| compound | symmetry | system | functional | surface energy [J/m2] |
|---|---|---|---|---|
| BGGS (BaGa$_2$GeS$_6$) | P1, #1 | (1$\bar{1}$0) surface | r2SCAN | 0.51 |
| Ti$_4$MoCo | Amm2, #38 | (106) surface | r2SCAN | 2.30 |